Calculated properties

crystal & symmetry & system & functional & density of states within about 0.2 eV of the Fermi level [states/eV per atom] & mean Fermi velocity [10⁵ m/s] & largest spin moment on one atom [μB] \\
\hline
VNi$_3$ & I4/mmm, #139 & lattice fixed to that of VPd$_3$ & DFT (LDA) & 0.977 & 2.063 & 0.000 \\